Y6CoNiTe2 [Pm] by BEEF-vdW (remark: doubtful: it includes the strain energy of another functional's geometry) → energy of mixing ΔE_mix (reference states: Y3CoTe and Y3NiTe, both in space group P21/m) 0.084 meV per atom